Calculated properties

a-HfO2 with an OH site density of 6.7 sites/nm², reaction O-H* + Hf(MeCp)2Me2 → O-Hf(MeCp)Me2* + MeCpH (Hf(MeCp)2Me2 = dimethylbis(methylcyclopentadienyl)hafnium) at a full inhibitor layer of (dimethylamino)trimethylsilane (bound by SiMe3(NMe2) + H* → SiC3H9* + C2H7N; 2.5 per nm²), less one molecule per cell,, 1.19 nm² of surface per supercell | r2SCAN+rVV10 (remark: one patch of a glass that a learned potential made) | length of the reacting H–C bond in the transition-state structure: 1.37 Å | length of the reacting Hf–O bond in the transition-state structure: 2.08 Å | reacting O-H distance at the transition state, shortest of 3: 0.99 Å | longest of the 3 reacting O–H distances at the transition state: 1.79 Å | reacting Hf-C distance at the transition state, shortest of 5: 2.63 Å | longest of the 5 reacting Hf–C distances at the transition state: 3.66 Å
amorphous SiO2 with 4.1 OH per nm², reaction O-H* + HfCp2Me2 → O-Hf(C5H5)2Me* + CH4 (HfCp2Me2 = bis(cyclopentadienyl)dimethylhafnium) at a full inhibitor layer of (dimethylamino)trimethylsilane (bound by SiMe3(NMe2) + H* → SiC3H9* + C2H7N; 2.8 per nm²), less one molecule per cell,, 1.45 nm² cell | r2SCAN+rVV10 (remark: one patch of a glass that a learned potential made; the slab has a lower form) | length of the reacting H–C bond in the transition-state structure: 1.40 Å | length of the reacting Hf–O bond in the transition-state structure: 2.75 Å | length of the reacting O–H bond in the transition-state structure: 1.19 Å | length of the reacting Hf–C bond in the transition-state structure: 2.44 Å